First-principles data

crystal, space group, system, method, remark, result
TiPdP, -, "(001) film, about 11 Å thick (on the ordered crystal's own axes), with Hf for the outermost Ti", HSE06, -, density of states within about 0.2 eV of the Fermi energy 0.496 states/eV per atom
LaY4Se5 (11-20), "R-3m, no. 166", 8.1 Å film, HSEsol, -, E_vac − EF 2.78 eV
InSn2, I4/mmm, -, WC, -, volume 26.7 A^3/atom
BaSbAsO6 (11-20), "P312, no. 149", 7.7 Å film, LDA, -, computed energy band gap 2.28 eV
Mo3Pd13, "Amm2, no. 38", "neutral Pd-on-Mo antisite defect (Pd_{Mo}) (next to 1 Mo and 11 Pd), 32-atom cell", rVV10, -, density of states within about 0.4 eV of the Fermi energy 1.002 states/eV per atom
HfTiN (001), "C2/m, no. 12", 14.5 Å film, HSE06, -, E_vac − EF 3.80 eV
Mo3ReS5Se3, "Cm, no. 8", "neutral S-site vacancy (V_{S}) (site 5 of 5), 24-atom cell", rVV10, -, density of states within about 0.4 eV of the Fermi energy 0.408 states/eV per atom
Rh7Co, "Fm-3m, no. 225", "substitutional Ag impurity at the Rh site (Ag_{Rh}) (next to 12 Rh), 1 in 28", PBEsol+DMFT, not the ground state, maximum long-time d-shell magnetic moment in the paramagnetic phase 1.278 μB; max. d-shell μ_inst 1.851 μB
SrMg11Ni, "P-1, no. 2", -, HSEsol, -, density of states within about 0.4 eV of the Fermi energy 0.429 states/eV per atom
AgAl7, R-3m, -, EAM (force field), -, minimum optical phonon frequency ω_min at the Γ point (imaginary modes negative) 40.45 cm^-1
MnFe3Co2Ni4, "Pmm2, no. 25", -, r²SCAN, -, density of states within about 0.4 eV of the Fermi energy 0.749 states/eV per atom; spin polarisation in the vicinity of the Fermi level -61.19 %; maximum spin magnetic moment on a single atom 3.474 μB
CoNi (11-20), "P-6m2, no. 187", 4.9 Å film, LDA, -, density of states within about 0.2 eV of the Fermi energy 1.568 states/eV per atom; spin polarisation in the vicinity of the Fermi level -74.93 %; maximum spin magnetic moment on a single atom 1.851 μB
AgAlO2 (silver aluminate), "I-42d, no. 122", "(110) surface, 10.5 Å film", TASK, -, ionization energy 5.75 eV
A15 Nb3Sn, Pm-3n, -, AM05, -, density of states within about 0.4 eV of the Fermi energy 1.177 states/eV per atom
ScTi5Co6, Immm, -, r²SCAN+rVV10, doubtful: it includes the strain energy of another functional's geometry, formation enthalpy -0.42 eV/atom
HfPd2Cu, I4/mmm, "(100) surface, 7.9 Å film", r²SCAN+SOC, -, density of states within about 0.2 eV of the Fermi energy 0.820 states/eV per atom
Ba4Zn2N2SbAs, Pm, -, r²SCAN, -, volume 27.5 A^3/atom
NiAl2O4 (nickel aluminate), "I41/amd, no. 141", "substitutional P impurity at the O site (P_{O}), 1 in 16", HSE06, -, density of states within about 0.4 eV of the Fermi energy 0.004 states/eV per atom; net spin magnetization integrated over the cell 5 μB; maximum spin magnetic moment on a single atom 1.734 μB
Mg2Ag2In (100), "P4/mbm, no. 127", 7.5 Å film, mBEEF, doubtful, density of states within about 0.2 eV of the Fermi energy 0.375 states/eV per atom
AgInSn2, "P4/mmm, no. 123", -, HSE06, -, computed energy band gap 0.00 eV
SmTiGe, "I4/mmm, no. 139", -, PBEsol+SOC, -, magnetization M 2.20 μB/atom
ordered Mg0.5Hg0.25Zn0.25S, "I-42m, no. 121", -, HSE06, -, formation enthalpy -1.06 eV/atom
LaFeCoB2, "I-4m2, no. 119", -, MACE-MPA-0 (machine-learned potential), -, elastic constant C44 38.67 GPa; isotropic Poisson ratio (VRH) 0.271; longitudinal wave speed cL in a polycrystal 5.339 km/s; shear sound speed (polycrystalline) 2.994 km/s; elastic Debye temperature θD 419.6 K
Sb4S3Te3, P2/m, "sheet, 2 layers", rVV10, -, ionization energy 5.21 eV